First-principles data

Formula & Space group & Case & Method & Remark & Result \\
\hline
Hg$_{3}$CdCa$_{4}$Ge$_{4}$ & I$\bar{4}$2m & - & LAK & - & electronic DOS in a window of about ±0.4 eV centered on the Fermi energy 0.242 states/eV per atom \\
Y2PtCu4Ga3 & P-4m2 & - & r2SCAN & - & a 4.019 Å; length of lattice vector c 10.41 Å \\
AlSiP$_{3}$ & Pnma & (001)-oriented surface, 12.1 Å film & revTPSS & - & ionization potential (IP) 5.19 eV \\
Sr$_{2}$GeO$_{4}$ & P2$_{1}$/c & iron substitutional on germanium (FeGe), 1 in 4 & DD-r2SCANH & doubtful & calculated max. energy gap near E$_{F}$ 3.200 eV \\
Al$_{7}$Ni$_{3}$CoRh$_{3}$ & P1 & neutral nickel-on-aluminum antisite (NiAl) (site 4 of 7), 28-atom cell, from the pure elements & PBEsol & - & formation enthalpy 1.46 eV \\
Mo$_{2}$WTaC$_{4}$ & P3m1 & (11$\bar{2}$0)-oriented surface, 4.4 Å film & LDA & - & work function 4.57 eV \\
Sb$_{2}$AsS$_{2}$ & C2/m & zinc substitutional on sulfur (ZnS) (3-fold site), 12.5% Zn & HSE06+D3 & - & calculated max. energy gap near E$_{F}$ 0.736 eV; calculated energy separation between the highest filled and lowest empty states 0.736 eV \\
Sc2SbSe & Pnma & Mo substituting for Sb, 1 in 8 & PBEsol & - & electronic DOS in a window of about ±0.4 eV centered on the Fermi energy 0.480 states/eV per atom \\